hexagonal intermetallic WRu3 (P6_3/mmc, #194) by Eliashberg theory (on r2SCAN's linear response, with PBEsol's spin-orbit correction) => r2SCAN electronic specific heat coefficient γ, including any spin-orbit correction 20.18 mJ/(mol K²), r2SCAN superconducting critical temperature from the anisotropic Eliashberg equations with any spin–orbit coupling (SOC) correction applied 10.0 K, electron-phonon interaction constant λ 0.88, r2SCAN superconducting transition temperature from isotropic Eliashberg theory including any spin-orbit correction 9.4 K, relative spread of the superconducting gap over the Fermi surface (r2SCAN, with any SOC correction) 41 %, London magnetic penetration depth of the defect-free crystal (r2SCAN plus any SOC correction) 51 nm
monoclinic niobium molybdenum carbide (Nb2Mo2C3) (C2/m, #12), spin-orbit: if heavy by r2SCAN with the coupling to phonons => r2SCAN electronic specific heat coefficient γ, including any spin-orbit correction 13.88 mJ/(mol K²)
rhombohedral As3Se2 (R-3m, #166) by r2SCAN with the coupling to phonons (remark: relaxed again to a c axis 11% longer than its try's) => r2SCAN electronic specific heat coefficient γ, including any spin-orbit correction 6.73 mJ/(mol K²)
hexagonal technetium ruthenium boride (TcRu5B12) (P-62m, #189), spin-orbit: if heavy by r2SCAN with the coupling to phonons => r2SCAN electronic specific heat coefficient γ, including any spin-orbit correction 14.19 mJ/(mol K²)